Simulation summary

Calculations on the zinc gallium tin nitride ZnGa2SnN4 (space group Pmn21) with DD-r²SCANH with spin-orbit coupling yield a calculated band gap Eg of 2.38 eV.
Calculations on Lu8Sc7In4HfN20 (space group R3m) with DFT-r2SCAN yield a formation energy from the elements of -1.66 eV per atom.
With DFT-HSE06, we obtain for Ag4Au2Ga3Al3O12 (space group C2/m) a calculated band gap Eg of 2.37 eV.
Calculations on the cesium scandium telluride CsSc3Te4 (space group R-3m) with DFT-r2SCAN yield a net spin moment of 0.00 μB/atom.
With r²SCAN+rVV10, we obtain for GeSiO4 (space group P3121) a m*_DOS,e of 0.48 m_0, a valence-band DOS effective mass of 17.16 m_0, a smallest splitting between the lowest and next conduction bands near the conduction band minimum of 1.27 eV, an effective electron mass mn* in the direction of lowest mass of 0.47 m_0, an electron effective mass in the heaviest direction of 0.49 m_0 and an absolute CBM offset between spin channels of 0.00 eV.
Calculations on HfRe2 intermetallic (space group P63/mmc) with DFT-r2SCAN yield a G of 81 GPa and a modulus of elasticity in tension of 222 GPa.
With r²SCAN+rVV10, we obtain for Bi31TcAs16S31Cl (space group Pm) a compression modulus of 38 GPa.
Calculations on Fr3SbTe3 (space group Pnma) with r²SCAN+D4 yield a compression modulus of 9 GPa.
Calculations on Ba4Al5SiAsO12 (space group I-4) with DFT-HSE06 yield a calculated band gap Eg of 2.17 eV.
Calculations on the (100) face of manganese iron germanide Mn2FeGe (space group F-43m) with DFT-r2SCAN yield a surface energy of 1.61 J/m^2.
With DFT-r2SCAN, we obtain for Pd8CuAg5Hg2 intermetallic (space group I4/mmm) a compression modulus of 140 GPa.
Calculations on Ba3TaF11 (space group Fmmm) with a learned potential, on a structure that the potential relaxed and DFT didn't yield a mean atomic volume of the structure optimised with a machine-learned potential and not with DFT of 16.07 A^3/atom, an energy of formation ΔEf from a machine-learned interatomic potential at the geometry optimized with that potential rather than DFT of -3.923 eV per atom and a ML-potential decomposition energy (negative if stable, structure relaxed by the potential and not by DFT) of 19 meV/atom.